First-principles data

formula & symmetry & theory & shear modulus [GPa] & Young's modulus [GPa] & Poisson's ratio & density [g/cm^3] & bulk modulus [GPa] & universal elastic anisotropy index & expt. \\
\hline
RuPdGa$_{2}$ & P4/mmm, #123 & r2SCAN meta-GGA & 74.5 & 198 & 0.33 & 10.3 & 189 & 0.09 & - \\
FeCoSi$_{2}$ & Cm, #8 & r2SCAN meta-GGA & 138 & 346 & 0.26 & 6.71 & 233 & 0.08 & - \\
La2Pt2Al & C2/c & r2SCAN meta-GGA & 31.6 & 85.4 & 0.35 & 10 & 96.3 & 0.15 & - \\
Mg$_{3}$ZnO$_{4}$ & Pmmm, #47 & r2SCAN meta-GGA & 116 & 284 & 0.23 & 4.47 & 173 & 0.26 & - \\
ZrAgAl$_{2}$ & P4/mmm, #123 & r2SCAN meta-GGA & 64.4 & 162 & 0.26 & 5.95 & 113 & 0.32 & - \\
U$_{2}$Ti$_{3}$Si$_{4}$ & P2$_{1}$/c, #14 & r2SCAN meta-GGA & 75.7 & 182 & 0.20 & 7.64 & 98.9 & 0.18 & - \\
AlV$_{2}$F$_{9}$ & P$\bar{3}$m1, #164 & r²SCAN+U & 58.1 & 150 & 0.29 & 3.07 & 120 & 2.9 & - \\
La$_{2}$Au$_{6}$Ge$_{3}$ & P$\bar{6}$2m, #189 & r2SCAN meta-GGA & 16.2 & 45.9 & 0.42 & 11.8 & 93.0 & 4.3 & - \\
C$_{14}$H$_{10}$CdN$_{12}$S$_{2}$ & P2$_{1}$/c, #14 & r²SCAN+rVV10 & 7.0 & 18.5 & 0.32 & 1.96 & 13.7 & 6.3 & - \\
LaMgCu & C2/m, #12 & r2SCAN meta-GGA & 19.8 & 52.0 & 0.31 & 5.10 & 45.1 & 1.3 & - \\
LaIrCuGe2 & I-4m2 & r2SCAN meta-GGA & 40.3 & 108 & 0.34 & 9.65 & 116 & 1.1 & - \\
LaAlSi & I4$_{1}$md, #109 & r2SCAN meta-GGA & 58.7 & 142 & 0.21 & 4.67 & 80.7 & 0.32 & - \\
Ti$_{2}$VTe$_{6}$ & C2/m, #12 & r²SCAN+rVV10 & 20.0 & 50.0 & 0.25 & 6.27 & 31.0 & 1.3 & - \\
Ca3Ga2P4 & C2/c & r2SCAN meta-GGA & 37.0 & 92.2 & 0.25 & 3.18 & 59.6 & 0.34 & density = 3.174 g/cm³ (monoclinic, single crystal, 200 K, X-ray density) \\
LiMgPtSb & F$\bar{4}$3m, #216 & r2SCAN meta-GGA & 34.2 & 91.5 & 0.34 & 8.50 & 94.3 & 3.1 & - \\
SrAuScS3 & P21/m & r2SCAN meta-GGA & 26.6 & 68.7 & 0.29 & 5.37 & 52.3 & 1.8 & - \\